DFT results

In₂GaAlO₆ in P6̄m2, Mg replacing In, doped with 25% magnesium / r2SCAN / total spin moment per cell: 1 Bohr magnetons / largest local magnetic moment (spin contribution): 0.226 Bohr magnetons
Zr₃O in P6₃22, neutral Zr vacancy, Zr-rich case, periodic cell with 24 atoms / PBEsol / E_form: 2.8 eV
MgScPtSi in P63mc, (10-10) surface, 7.5 Å film / PBEsol / workfunction: 3.3 eV
orthorhombic manganese phosphide(001) in Pnma, 11.7 Å slab / LDA (remark: doubtful: it includes the strain energy of another functional's geometry) / surface energy γ: 2.5 J/m2
cuprous aluminum tetrachloride in P4̄2c, Hg replacing Al, site fraction 1/4 / PBE+D3(BJ) / total spin moment per cell: 1 Bohr magnetons / largest local magnetic moment (spin contribution): 0.181 Bohr magnetons
tetragonal tungsten monoboride(110), 4.4 Å slab / PBEsol / workfunction: 4.8 eV
antimony selenide, neutral Sb vacancy (3-fold site) in a sheet, calculated in a cell of 30 atoms / WC / calculated widest band gap in the vicinity of the Fermi level: 0.819 eV / calculated electronic gap between occupied and empty levels: 0.000 eV
GeYSbTe₄, P replacing Te (next to 3 Ge and 3 Sb) in a sheet, site fraction 1/16 / PBE (remark: doubtful) / workfunction: 6.0 eV
Mg₂CdZnO₄(010) in Amm2, 8.0 Å slab / PBE+D3 (remark: doubtful: the gap is so narrow that the bands may be crossed or inverted) / calculated energy band gap: 0.0 eV
SrCaOsH₆ in F4̄3m / r2SCAN / length of lattice vector a: 7.435 angstrom / ρ: 5.236 g cm⁻³ / mean NN distance: 1.925 angstrom / shortest interatomic distance d_min: 1.723 angstrom
hcp Zn in P63/mmc / PBE / D(E) averaged from about 0.4 eV below to about 0.4 eV above E_F: 0.201 states/eV per atom
YSc₂N₃ in Immm / revPBE (remark: doubtful: the gap is so narrow that the bands may be crossed or inverted) / calculated energy band gap: 0.1 eV